NaFe4Pt2 (P42/mnm), (100) surface / r²SCAN / surface energy: 1.44 J m⁻²